DFT results

reaction Ru(Me-amd)* → Ru(CH3NC(CH3)NCH2)* + H* on Ru(10-15), Me-amd: N,N'-dimethylacetamidinate by rev-vdW-DF2 (remark: this method puts whole depositions too far uphill) → reaction energy (each species adsorbed separately) -0.28 eV
surface step MoO(OH)* + H* → MoO* + H2O* on the (321) face of molybdenum by RPBE//rev-vdW-DF2 (remark: this method puts whole depositions too far uphill) → reaction energy (each species adsorbed separately) 1.10 eV
Si0.5Ge0.5(100)-(2×1), with one Cl on each dimer atom, etch step H(g) → H (on its neighbour Si), with the surface's Ge-Si parted (the first reaction of H• near the Ge-Si dimer bond of (*Si)2(*SiCl)GeCl), at a site where one Si atom starts bonded to Cl at 2.04, Ge at 2.38, Ge at 2.39, Ge at 2.46 Å, 1.22 nm² cell by RPBE//r2SCAN+rVV10 (remark: not checked against measurements; its electronic state is in doubt; one random arrangement of the alloy) → reaction energy (from the separated reactants to the product) -0.92 eV
formation of Mo(CO)4* and CO* from Mo(CO)5* on (10-11)-oriented hexagonal MoSi2 with a terminating Si layer by optB88-vdW//rev-vdW-DF2 (remark: this method puts whole depositions too far uphill; the surface itself rearranges) → reaction energy (each species adsorbed separately) -0.61 eV
the reaction CH2CHCCH2* → CH2CHCCH* + H* on Ir(211) by r2SCAN+rVV10//rev-vdW-DF2 (remark: not checked against measurements) → reaction energy (each species adsorbed separately) -0.66 eV
a-SiO2 with a surface OH coverage of 4.1 per nm², reaction [C5H9O2]* + Ru(tmm)(CO)3 → [C5H9O2]Ru(tmm)(CO)2* + CO (Ru(tmm)(CO)3 = tricarbonyl(trimethylenemethane)ruthenium) at a full inhibitor layer of pivalic acid (bound by tBuCOOH + OH* → C5H9O2* + H2O; 2.8 per nm²), cell footprint 1.45 nm² by ωB97M-V//r2SCAN+rVV10 (remark: not checked against measurements; one patch of a glass that a learned potential made; the slab has a lower form) → reaction energy (from the separated reactants to the adsorbed products) 0.84 eV, reaction energy (from the separated reactants to the separated products) 0.98 eV
reaction Rh(MeCp)(chd)* + O* → Rh(chd)* + cyclo[C(CH3)(O)CHCHCHCH]* on Rh(211), chd: 1,3-cyclohexadiene by optB88-vdW//rev-vdW-DF2 (remark: this method puts whole depositions too far uphill) → reaction energy (each species adsorbed separately) -1.12 eV